Task: estimate the r²SCAN+U result for CrHfSbO6 (space group #30).
Answer: shear modulus of elasticity 101 GPa and Young's modulus 262 GPa

Task: estimate the r²SCAN+U result for barium molybdate(VI) (BaMoO4) (space group #14).
Answer: shear modulus of elasticity 26 GPa and Young's modulus 67 GPa

Q: What does r²SCAN+rVV10 give for ordered In0.875Al0.125Sb (space group #216)?
A: The shear modulus of elasticity is 23 GPa and the Young's modulus is 60 GPa.

Q: What does r²SCAN+U give for MgVO2 (space group #166)?
A: The shear modulus of elasticity is 119 GPa and the Young's modulus is 292 GPa.